DFT results

Calculations on ilmenite-type MgSnO3 (space group R-3) with DD-r2SCANH with spin-orbit coupling yield an Eg^dir − Eg (DD-r2SCANH) of 0.22 eV.
Calculations on F₆InLiRb₂ (space group Fm3̄m, no. 225) with DD-r2SCANH with spin-orbit coupling yield an Eg^dir − Eg (DD-r2SCANH) of 0.00 eV.
With DD-r2SCANH with spin-orbit coupling, we obtain for F₃O₃PTe (space group P2₁/c, no. 14) an Eg^dir − Eg (DD-r2SCANH) of 0.15 eV.
Calculations on LaYV2O8 (space group I-4m2) with DD-r2SCANH with spin-orbit coupling yield an Eg^dir − Eg (DD-r2SCANH) of 0.01 eV.
With DD-r2SCANH with spin-orbit coupling, we obtain for AlBBaO₄ (space group P2₁2₁2₁, no. 19) an Eg^dir − Eg (DD-r2SCANH) of 0.02 eV.
With DD-r2SCANH, we obtain for F₄K₂Mg (space group I4/mmm, no. 139) an Eg^dir − Eg (DD-r2SCANH) of 0.15 eV.
Calculations on 2H-CuO₂Y with DD-r2SCANH with spin-orbit coupling yield an Eg^dir − Eg (DD-r2SCANH) of 0.11 eV.
Calculations on AlLi₃S₄Zn (space group P2₁, no. 4) with DD-r2SCANH with spin-orbit coupling yield an Eg^dir − Eg (DD-r2SCANH) of 0.00 eV.
Calculations on Tl2LuYO4 (space group P3m1) with DD-r2SCANH with spin-orbit coupling yield an Eg^dir − Eg (DD-r2SCANH) of 0.11 eV.
Calculations on BiLuSe₃ (space group C2/m, no. 12) with DD-r2SCANH with spin-orbit coupling yield an Eg^dir − Eg (DD-r2SCANH) of 0.42 eV.
With DD-r2SCANH with spin-orbit coupling, we obtain for HfO₄Rb₂Sr (space group P2/c, no. 13) an Eg^dir − Eg (DD-r2SCANH) of 0.08 eV.
Calculations on Pb2AlTaO6 (space group Fm-3m) with DD-r2SCANH with spin-orbit coupling yield an Eg^dir − Eg (DD-r2SCANH) of 0.00 eV.
Calculations on LiBaP7 (space group R3m) with DD-r2SCANH with spin-orbit coupling yield an Eg^dir − Eg (DD-r2SCANH) of 0.09 eV.
With DD-r2SCANH with spin-orbit coupling, we obtain for ordered Ba₀.₅Sr₀.₅O (space group P6₃/mmc, no. 194) an Eg^dir − Eg (DD-r2SCANH) of 0.03 eV.
Calculations on BaNa₂O₁₂P₄ (space group P4/nbm, no. 125) with DD-r2SCANH with spin-orbit coupling yield an Eg^dir − Eg (DD-r2SCANH) of 0.00 eV.
With DD-r2SCANH with spin-orbit coupling, we obtain for Sr4OCl6 (space group P63mc) an Eg^dir − Eg (DD-r2SCANH) of 0.09 eV.
Calculations on scheelite-type CaF₄Zn with DD-r2SCANH with spin-orbit coupling yield an Eg^dir − Eg (DD-r2SCANH) of 0.00 eV.
With DD-r2SCANH, we obtain for K5Na3S4 (space group I-42m) an Eg^dir − Eg (DD-r2SCANH) of 0.10 eV.
Calculations on Na2Ta3Cl9 (space group C2/m) with DD-r2SCANH with spin-orbit coupling yield an Eg^dir − Eg (DD-r2SCANH) of 0.04 eV.
Calculations on Ba₂LiNpO₆ (space group Fm3̄m, no. 225) with DD-r2SCANH with spin-orbit coupling yield an Eg^dir − Eg (DD-r2SCANH) of 0.00 eV.
Calculations on Ga₂MgS₄ (space group P3̄m1, no. 164) with DD-r2SCANH with spin-orbit coupling yield an Eg^dir − Eg (DD-r2SCANH) of 0.00 eV.
With DD-r2SCANH, we obtain for Al₃B₂O₂₀P₅ (space group P2₁, no. 4) an Eg^dir − Eg (DD-r2SCANH) of 0.06 eV.
With DD-r2SCANH with spin-orbit coupling, we obtain for F₆NaRhTl₂ (space group Fm3̄m, no. 225) an Eg^dir − Eg (DD-r2SCANH) of 0.00 eV.
Calculations on Lu₂O₄Sr (space group Cmcm, no. 63) with DD-r2SCANH with spin-orbit coupling yield an Eg^dir − Eg (DD-r2SCANH) of 0.12 eV.
With DD-r2SCANH with spin-orbit coupling, we obtain for Li₂O₇Pd₃ (space group C2/m, no. 12) an Eg^dir − Eg (DD-r2SCANH) of 0.10 eV.
With DD-r2SCANH with spin-orbit coupling, we obtain for O₆Pb₂SbSc (space group R3, no. 146) an Eg^dir − Eg (DD-r2SCANH) of 0.00 eV.
With DD-r2SCANH with spin-orbit coupling, we obtain for PbFCl-type FIPb an Eg^dir − Eg (DD-r2SCANH) of 0.00 eV.
Calculations on Br₃Li (space group C2/m, no. 12) with DD-r2SCANH with spin-orbit coupling yield an Eg^dir − Eg (DD-r2SCANH) of 0.11 eV.
Calculations on Cu₃S₃Sc (space group R3̄, no. 148) with DD-r2SCANH with spin-orbit coupling yield an Eg^dir − Eg (DD-r2SCANH) of 0.18 eV.
Calculations on Au₂CaF₁₂ (space group P4̄m2, no. 115) with DD-r2SCANH with spin-orbit coupling yield an Eg^dir − Eg (DD-r2SCANH) of 0.10 eV.
With DD-r2SCANH with spin-orbit coupling, we obtain for GaK₂NaP₂ (space group Ibam, no. 72) an Eg^dir − Eg (DD-r2SCANH) of 0.09 eV.
Calculations on Ag₂F₁₄ZnZr₂ (space group C2/m, no. 12) with DD-r2SCANH with spin-orbit coupling yield an Eg^dir − Eg (DD-r2SCANH) of 0.40 eV.